First-principles data

Formula, Space group, System, Method, Remark, Highest Γ-point phonon frequency [1/cm]
CaGe2IrRu, "I-4m2, tetragonal", in the CaCoRuGe2 lattice, HISS, without LO-TO splitting, 307
BaP2Ta, "R-3m, rhombohedral", -, vdW-DF-C09, without LO-TO splitting, 358
O6RuSrTe, "P312, trigonal", [0001] axis strained uniaxially by -0.8%, r2SCAN meta-GGA, without LO-TO splitting, 674
KLaRbTe4Y, "P2/m, monoclinic", -1.6% (001) biaxial strain, HSE06 hybrid DFT, without LO-TO splitting, 171